Simulation summary

NiCoSi in P4/nmm, on the lattice of RuCoSi by MACE-MPA-0 (machine-learned potential) → single-crystal elastic constant C44 36.71 GPa, VRH Poisson's ratio 0.365
CdAl2O4 in P-42m, No. 111 by r2SCAN meta-GGA (remark: doubtful) → direction-averaged hole mass mh (harmonic mean) 4.584 m_e
NbCoNiAl in P-43m by MS-B86bl (remark: doubtful) → total magnetic moment per atom 0.36 Bohr magnetons per atom
CaV2O6 in C2/m, No. 12, +2.4% (001) biaxial strain, out-of-plane dimension fixed by DD-r2SCANH → theoretical minimum direct band gap 5.548 eV
Nb4ZnC2As in P-6m2, No. 187 by r2SCAN meta-GGA → theoretical band gap 0.00 eV
ordered Ga0.5Al0.5BAs2 in P1, No. 1 by HSE06 hybrid DFT → theoretical band gap 1.21 eV
TiAlN2 in Pmmn, No. 59 by HSE06 hybrid DFT → theoretical band gap 0.00 eV
Pb6S5 in C2/m, No. 12 by PET-OMat-S (machine-learned potential) → heat of formation -0.41 eV atom⁻¹
Au in Fm-3m, No. 225, uniaxial strain ε = +2.4% along [110] by DFT-LDA (remark: doubtful: the k-mesh, or the interpolation on it, may be too coarse) → total energy per atom referenced to zero strain -0.480 meV atom⁻¹, σ (uniaxial, tension positive) 0.384 GPa
SnGe11 in C222, No. 21, -1% (010) biaxial strain by r2SCAN meta-GGA → unit-cell edge length a 5.696 angstrom, lattice constant b 17.37 angstrom, c 5.695 angstrom, volumetric mass density 5.410 g/cm3, average nearest-neighbor distance 2.466 angstrom, minimum first-shell coordination distance d_min of Ge 2.451 angstrom
Sc3Ag3ReSe8 in R-3m, No. 166 by HSE06 hybrid DFT (remark: doubtful) → conduction-band effective mass 0.70 m_e
Pb6CdSnSe8 in P2/m by BEEF-vdW → theoretical minimum direct band gap 0.407 eV
ScSeF in Pmmn, No. 59 by HSE06+D3 → volumetric mass density 3.812 g/cm3, average nearest-neighbor distance 2.259 angstrom, unit-cell edge length a 3.536 angstrom, lattice constant b 5.328 angstrom, c 6.608 angstrom, average distance from the Se site to its 4 nearest neighbors 2.693 angstrom
ordered In0.75Al0.25Sb0.25P0.5As0.25 in Ima2, No. 46, -2% (001) biaxial strain by r2SCAN meta-GGA → theoretical minimum direct band gap 0.380 eV
Sn2Ge5Se7 in R-3m, No. 166, +1.5% (0001) biaxial strain by r2SCAN meta-GGA → unit-cell edge length a 4.105 angstrom, c 68.93 angstrom, volumetric mass density 5.712 g/cm3, average nearest-neighbor distance 2.873 angstrom, minimum first-shell coordination distance d_min of Ge 2.841 angstrom, first-shell Ge bond distance (max.) 2.849 angstrom
La6UO12 in R-3, No. 148, +1% (0001) biaxial strain by HSE06 hybrid DFT → theoretical minimum direct band gap 3.749 eV, direction-averaged hole mass mh (harmonic mean) 3.134 m_e